At the RPBE on r2SCAN geometries level, the recoil ejection of Ga from the surface of clean GaAs(110) (outward normal impulse on the gallium atom, bound to the surface via 3 arsenic neighbors and recessed 0.66 Å from the highest atom, 1.35 nm² simulation cell at 0 K) (remark: not checked against measurements) shows an unrelaxed removal energy of neutral Ga (all atoms fixed) of 4.84 eV.
At the r2SCAN ΔSCF on r2SCAN+rVV10 geometries level, a C atom (in C12H29N3Ta; bonded to 2 H, N and C; one of 4 alike) of the adsorbed product of the step N-H* + Ta(NtBu)(NEt2)3 → N-Ta(NtBu)(NEt2)2* + HNEt2 on β-Si3N4(0001) with 6.0 NH2 and 6.0 NH per nm² (coverage 0.67 per nm²) (remark: its lab check passed, but had no case like this; the product may have lower forms) shows a C 1s binding energy (referenced to the vacuum level of the adsorbate-free surface, calibrated to one measured line) of 290.00 eV.
At the LAK on r2SCAN geometries level, the nearest metal to an H on metal at an O vacancy holding one H (charge -1; with two electrons trapped on metals) in amorphous oxide with a metal composition of In:Ga:Zn = 2:1:2 (remark: such values missed their lab check; a learned potential made the glass; some sites may ionize in a larger cell; most sites are probably less stable than at charge +1) shows a ⁶⁷Zn nuclear quadrupole coupling constant C_Q (mean absolute value, 7 sites with Zn in that position) of 24.6 MHz, a smallest absolute ⁶⁷Zn quadrupole coupling constant C_Q among 7 sites occupied by Zn of 7.6 MHz, an upper end of the range of ⁶⁷Zn C_Q magnitudes across 7 sites occupied by zinc of 31.7 MHz and a 1σ width of the distribution of zinc-67 quadrupolar coupling (C_Q) magnitudes over 7 Zn sites of 9.6 MHz.
According to PBE0-D3(BJ) on r2SCAN+rVV10 geometries, the reaction S-S + NH3 → S-NH2 + H-S of one molecule with one S-S bond in GeS2 (amorphous) (one bond chosen as typical (2.02 Å), attacked S coordinated by 1 S and 1 Ge, leaving S by 1 S and 1 Ge, angle to the bond 105°) (remark: not checked against measurements; a learned potential made the glass) has a ΔE(free molecule + empty glass → pre-reaction complex) of -0.35 eV.